DFT results

Calculations on a Zn atom (bonded to 4 O; 2.46 Å from the defect) at interstitial H (charge +1; as a hydroxyl; nearest metals Zn at 2.4 Å, Zn at 2.4 Å, Zn at 2.5 Å, Zn at 2.6 Å and In at 2.6 Å) in non-crystalline In-Zn oxide of metal composition In:Zn = 1:2 with HSE06 on r2SCAN geometries (remark: such values missed their lab check; a learned potential made the glass) yield a C_Q(⁶⁷Zn) of -22.3 MHz.